First-principles data

r²SCAN predicts that a Zn atom (bonded to 5 O; 3.57 Å from the defect) at interstitial H (charge -1; as H on metal; nearest metals Ga at 1.5 Å, Ga at 2.5 Å, Ga at 2.8 Å, Ga at 3.0 Å and Ga at 3.1 Å) in amorphous Ga-Zn oxide (Ga:Zn = 2:1) (remark: not checked against measurements; a learned potential made the glass; usually not the lowest form at this charge; without the cell's charged background, about 0.2 eV higher per unit of positive charge; with the core hole its sign may differ) has a Zn 1s binding energy shift without final-state effects, relative to the Zn average in the defect-free film of 0.54 eV and an initial-state ΔBE(Zn 1s) vs. the same atom without the defect of 0.08 eV.
RPBE ΔSCF on r2SCAN+rVV10 geometries predicts that a C atom (in C4H12NSi; bonded to 3 H and Si; one of 2 alike) of reacted SiMe3(NMe2) (split into C4H12NSi (on Ir and O) and CH3 (on O)) on Ir(111), with a quarter layer of O in fcc hollows (2×2) (coverage 0.98 per nm²) (remark: not checked against measurements; other products may be lower; the hole is probably overscreened in this small cell) has a core-level C 1s binding-energy shift (relative to C bonded to 3 H and Si in gaseous SiMe3(NMe2), after adding the adsorbate-free surface's work function) of 0.08 eV.
HSE06 on r2SCAN geometries gives an O atom (bonded to 4 Zn; 3.16 Å from the defect) at an O vacancy (charge +2; the missing O was bonded to 1 In and 3 Zn; nearest metals Zn at 1.7 Å, Zn at 1.9 Å, Zn at 2.5 Å, In at 2.7 Å and Zn at 3.3 Å) in indium zinc oxide (amorphous, 1 In per 5 Zn) (remark: such values missed their lab check; a learned potential made the glass; includes a lasting rearrangement of the glass; the sign means little, as η is near 1) a nuclear quadrupole coupling constant C_Q of ¹⁷O of 3.13 MHz.
optB88-vdW//rev-vdW-DF2 gives HCHO* dissociation to HCO* and H* on the Rh(111) surface with 1.9 preadsorbed EtCp ligands per nm² (lateral cell area: 1.57 nm²) (remark: not checked against measurements) a ΔE of reaction with adsorbates at infinite separation of -0.55 eV.
PBEsol at r2SCAN's lattice gives the Zn_In–N_O pair in bixbyite indium sesquioxide in #206 (charge state +4, C1 symmetry) (remark: the defect has a further local mode, which wasn't calculated) a mean N–O distance (defect N to 2 O neighbours) of 1.254 Å.
r2SCAN molecular dynamics gives one impact of a neutral 35 eV Ar atom on fluorinated (-111) surface of monoclinic HfO2 with 18.3 fluorine atoms per square nanometer (θ_in = 0°, aimed 0.1 Å from the topmost atom, here F, along a line 0.08 Å from F 1.8 Å above the top and 0.69 Å from Hf in the top level, surface at 0 K, depth below the host's top atom, negative if above) (remark: the total energy wasn't well conserved; one trajectory, not a mean) a potential energy gain after 1 fs of 0.00 eV, a potential energy gain after 6 fs of 0.15 eV, a potential energy gain after 11 fs of 2.10 eV, a potential energy gain after 16.6 fs of 12.18 eV, a potential energy gain after 19.4 fs of 16.53 eV and a potential energy gain after 42.1 fs of 10.59 eV.
DD-PBE0 on HSE06 geometries predicts that the Si_Zr–C_O pair in monoclinic zirconium oxide (charge +1, spin 1/2, on the O site with 4 Zr at a mean 2.21 Å, about C1 symmetry, nucleus: O with 1 C at 1.43 Å and 3 Zr at 2.14 to 2.41 Å, 1.43 Å from the atom with the most spin) (remark: this charge is never the stable one) has an isotropic ¹⁷O hyperfine constant A_iso of -12.9 MHz, an anisotropic ¹⁷O hyperfine coupling constant b (A∥ = a + 2b) of -19.8 MHz, a quadrupolar coupling constant χ of oxygen-17 of -7.10 MHz and a spin density integrated over the atom's Voronoi cell of 0.112 electrons.
r2SCAN+rVV10 gives the band of the torsion of CH3 bonded to C (mixed with the rock of CH3 bonded to C; skeletal bend at Ru bonded to six C and N; one mode per cell) at the reacting site after the step Ru(dmbd)(CO)3 → Ru(dmbd)(CO)2* + CO (dmbd = 2,3-dimethylbutadiene) on β-Si3N4(0001) with 6.0 NH2 and 6.0 NH per nm² (1.5 nm² cell) (remark: not checked against measurements; the product may have lower forms) a per-cell infrared absorption intensity for light polarized normal to the surface of 0.1 km/mol.
PBEsol on HSE06 geometries predicts that Re on Mg's site in MgO in Fm-3m (charge +1, spin 1, about D4h symmetry, nucleus: O with 5 Mg at 2.10 to 2.13 Å and 1 Re at 2.13 Å, 2.13 Å from the atom with the most spin, mean of 4 alike) has an isotropic ¹⁷O hyperfine constant A_iso of -0.21 MHz, an anisotropic ¹⁷O hyperfine coupling constant b (A∥ = a + 2b) of -3.73 MHz, a quadrupolar coupling constant χ of oxygen-17 of -3.18 MHz and a spin density integrated over the atom's Voronoi cell of 0.052 electrons.
HSE predicts that a Si vacancy with added 3 H near the interface of SiO2 on the polar faces of 4H-SiC (0.7 Å into the 4H-SiC from interface 1, the Si face, (0001), of 4H-SiC against SiO2) (remark: one site in one model; the passivant doesn't stay bonded at the defect; the defect moves or rebonds away from this site; its rebonding leaves an atom further out short of a bond; its depth differs with its charge) has a net magnetic moment (spin only) in charge state +3 of 0.00 Bohr magnetons.
r²SCAN gives F on O's site next to P on Si's site in ZrSiO4 in I41/amd (charge 0) (remark: such values missed their lab check, which had only other elements) a Zr 3d binding energy shift relative to defect-free bulk in the initial-state approximation (single atom 2.8 Å from the defect centre) of 0.12 eV, a Zr 3d binding energy shift relative to defect-free bulk in the initial-state approximation (single atom 3.5 Å from the defect centre) of 0.06 eV and a Zr 3d binding energy shift relative to defect-free bulk in the initial-state approximation (single atom 5.8 Å from the defect centre) of -0.29 eV.
r2SCAN with HSE06 band edges gives Sb on In's site in InAlP2 in P-4m2 (remark: such peaks were too low in GaN) an E_em (radiative h⁺ capture, initial charge 0) of 1.11 eV.
ωB97M-V/C-PCM//B3LYP-D4 gives wet-chemical Ge-Si bond oxidation in SiGe (GeH(SiH3)2-SiH3 cluster) by aqueous H2O2 containing HCl (one-step oxidation by 1 molar preassociated etchant with 3 added explicit waters) (remark: this method missed its lab check; the change with temperature is unreliable; another saddle is lower in this method; ωB97M-V's barriers for Ge and SiGe are far above those from measured etch rates) a per-bond log10 TST rate (rate in s⁻¹) for 1 M preassociated etchant at T = 80 °C of -11.1.
RPBE//r2SCAN+rVV10 gives the reaction P2(g) → P2* (adsorption of a growth species) on unpassivated clean InAs(110) surface (lateral cell area of 1.57 nm²) (remark: not checked against measurements) an energy of adsorption (negative when energetically favourable) of -0.29 eV.
DD-r2SCAN predicts that the Mg_Si–F_O pair in low quartz (silicon(IV) oxide) (total magnetization (μB): 1 for q = +2, 0 for q = +1) (remark: it has rearranged away from the named sites; such values missed their lab check) has a PL band width W(0 K) for electron capture by the +2 state of 0.75 eV.
PBE0-D3(BJ)//ωB97X-D3(BJ) gives gaseous CoCp(C4H6)⁻ (doublet, rearranged, anion of: (butadiene)(cyclopentadienyl)cobalt) (remark: a ground state's spin is unsure) an electronic energy difference E(quartet) − E(doublet) of 0.15 eV.
rev-vdW-DF2//r2SCAN+rVV10 predicts that the etch step *PH2 + *PH → *P + PH3(g) (PH3 forming from PH2 and a neighbouring PH; once the site has reacted with 3 HCl) on bare InP(110) (1.47 nm² cell) (remark: not checked against measurements; other bonds change too; the initial surface may have a lower form; the reference surface relaxed to a lower form) has a reaction energy to the separated products, at the best site found of 0.88 eV.
r2SCAN ΔSCF on r2SCAN+rVV10 geometries gives a surface Al atom (bonded to 6 O; 0.7 Å below the adsorbate-free surface's top heavy atom) beside reacted SF4 (split into F3S (on O) and F (on Al)) on pristine (0001) facet of α-phase Al2O3 (adsorption density 0.73 nm⁻²) (remark: its lab check passed, but had no case like this; its calibration, in a metal, may not carry over; other products may be lower) an Al 2p3/2 core ionization energy (relative to the vacuum level of the surface with no adsorbate, calibrated using one experimental peak) of 78.52 eV.
r²SCAN predicts that an O atom (bonded to 3 Ga; 3.85 Å from the defect) at interstitial H (charge +1; as a hydroxyl; nearest metals Ga at 2.4 Å, Ga at 2.4 Å, Ga at 2.6 Å, Ga at 2.7 Å and Ga at 3.4 Å) in non-crystalline Ga2O3 (remark: not checked against measurements; a learned potential made the glass; without the cell's charged background, about 0.2 eV higher per unit of positive charge; with the core hole its sign may differ) has an O 1s binding energy shift without final-state effects, relative to the O average in the defect-free film of 0.38 eV and an initial-state ΔBE(O 1s) vs. the same atom without the defect of 0.01 eV.
PBEsol on r2SCAN+rVV10 geometries predicts that a perovskite cell of 8 BaTiO3 units with 1 of its titanium atoms replaced by carbon (unstressed R3m structure, pseudo-cubic axes ordered a ≤ b ≤ c) (remark: not checked against measurements; functionals give different forms of the perovskite cell) has an average Born effective charge of Ba along the a axis of 2.80 e, an average Born dynamical charge of Ba along b of 2.80 e, an average Born effective charge of Ba along the c axis of 2.80 e, an average Born effective charge of Ti along the a axis of 5.69 e, an average Born dynamical charge of Ti along b of 5.69 e and an average Born effective charge of Ti along the c axis of 5.69 e.
ωB97M-V/C-PCM//B3LYP-D4 gives the breaking of the Si-O bond in a cluster model of SiO2, Si(OSiH3)2(OH)-OH, on reaction with H2PO4⁻ in the aqueous phase (with 3 extra explicit water molecules and 1 M etchant, via an associative route) (remark: this method missed its lab check) a complexation free energy at 25 °C (reactant complex minus separated reactants) of 1.3 kJ/mol, a ΔG_TS1 relative to the sum of the isolated reactants (Si–O bond making, T = 25 °C) of 27.5 kJ/mol, a free-energy difference at 25 °C (first intermediate, an adduct, minus separated reactants) of 26.1 kJ/mol, a G(TS2) − G(separated reactants) for H transfer at 25 °C of 43.1 kJ/mol, a free energy of intermediate 2 (an adduct) with respect to the isolated reactants at 25 °C of 39.8 kJ/mol and a ΔG(separated reactants → Si-O cleavage TS3) at 25 °C of 40.9 kJ/mol.
r²SCAN predicts that Al interstitial at the C-core 90° Shockley partial dislocation in carborundum (SiC) in #216 (Burgers vector 1/6⟨112⟩, line along ⟨110⟩, glide plane (111), core structure: glide set, with the double-period reconstruction, one defect per 12.3 Å of line) (remark: not checked against measurements) has a core-site defect level (+1/-1) above bulk E_v of 1.56 eV.
r²SCAN gives an O atom (neighbours Ga at 1.79 Å (which has 4 O), In at 2.08 Å (5 O), In at 2.11 Å (6 O)) in amorphous In-Ga-Zn oxide (In:Ga:Zn = 2:3:1) (defect-free, quenched sample 8) (remark: not checked against measurements; a learned potential made the glass) an O 1s binding energy shift without final-state effects, relative to the O average in the defect-free film of -0.03 eV.
HSE06 on r2SCAN geometries predicts that an In atom (bonded to 5 O at 2.05 to 2.50 Å) in amorphous In-Ga-Zn oxide (In:Ga:Zn = 4:1:1) (defect-free, quenched sample 6) (remark: such values missed their lab check, which had only other elements; a learned potential made the glass) has a QCC C_Q for In-115 of -324 MHz.
rev-vdW-DF2 with HSE06 band edges gives the point defect Ca_Pb in tetragonal lead titanium oxide (using elemental reference phases for the atomic chemical potentials) (remark: not checked against measurements) a formation energy ΔE_f with the Fermi level at the center of the bandgap of -4.18 eV and a stable charge state q at midgap E_F of 0.00 e.
r²SCAN predicts that the F_i–S_N pair in gallium mononitride (GaN) (lowest-energy structure taken separately for each charge) (remark: not checked against measurements) has an Ω_rel at q = 0 of 20.0 Å³, a slope of the defect formation energy versus biaxial strain in the (001) plane (tensile positive) for charge state 0 of -359 meV/%, a rate of change of the formation energy with uniaxial-stress tensile strain along [100], q = 0, lowest value over orientations of -127 meV/% and a maximum ∂E_form/∂ε over orientations, uniaxial tension along [100] with lateral relaxation, charge state 0 of -110 meV/%.
rev-vdW-DF2 gives Zn_ad on free-standing ML 2H-WSe2 (remark: not checked against measurements) a q = 0 formation energy w.r.t. hcp Zn of 0.95 eV.
PBE0-D3(BJ)//ωB97X-D3(BJ) gives the gas-phase dissociative ionization e⁻ + Mg(OH)(dmap) → Mg(dmap)⁺ + OH + 2 e⁻ (dmap: 1-dimethylamino-2-propoxo) (remark: not checked against measurements) a reaction threshold energy from thermochemistry at 0 K of 10.61 eV.
r2SCAN on HSE06 geometries gives the point defect Fe_Hf in ordered Hf0.5Zr0.5O2 in #7 (polar orthorhombic phase, Hf and Zr in alternate (001) planes, charge +1, spin 5/2, about C1 symmetry, nucleus: O with 1 Fe at 1.88 Å, 1 Hf at 2.11 Å and 1 Zr at 2.23 Å, 1.88 Å from the atom with the most spin) (remark: a lower, rearranged state exists; in a test radical the isotropic part was over 25% off the all-electron value) an isotropic ¹⁷O hyperfine constant A_iso of -6.54 MHz and an anisotropic ¹⁷O hyperfine coupling constant b (A∥ = a + 2b) of -4.78 MHz.
r²SCAN predicts that an O atom (bonded to 3 In and 1 Ga; 2.46 Å from the defect) at interstitial H (charge -1; as H on metal; nearest metals In at 1.7 Å, In at 2.0 Å, In at 3.0 Å, In at 3.3 Å and In at 3.4 Å) in indium gallium oxide (amorphous, 3 In per 1 Ga) (remark: not checked against measurements; a learned potential made the glass; usually not the lowest form at this charge; without the cell's charged background, about 0.2 eV higher per unit of positive charge; with the core hole its sign may differ) has an O 1s binding energy shift without final-state effects, relative to the O average in the defect-free film of -0.03 eV and an initial-state ΔBE(O 1s) vs. the same atom without the defect of -0.02 eV.
GGA-PBEsol gives the band of the C-H stretch of CH3 bonded to N (the highest in wavenumber of 6 such; one mode per cell) at the reacting site after the step Hf(NMe2)4 → Hf(NMe2)3* + NMe2* on bare AlN(10-10) (0.9 nm² cell) (remark: the product may have lower forms) an average interatomic distance in the bonds that stretch of 1.094 Å.
r²SCAN predicts that an In atom (bonded to 5 O at 2.08 to 2.25 Å) in In-Ga-Zn oxide (amorphous, 2:1:3 metal atomic ratio) (quenched structure 3, no defects) (remark: such values missed their lab check, which had only other elements; a learned potential made the glass) has a QCC C_Q for In-115 of 102 MHz and an EFG asymmetry parameter η of 0.67.